DFT results

## AlClF2 adsorbed on Al/Ir-terminated IrAl(110)
rev-vdW-DF2 results
closest Al(ads)–Ir(surf) contact: 2.46 Å
shortest adsorbate-surface Al-Al bond length: 2.85 Å
closest F(ads)–Al(surf) contact: 1.91 Å
length of the Al–Cl bond in the adsorbed state: 2.10 Å
length of the Al–F bond in the adsorbed state: 1.81 Å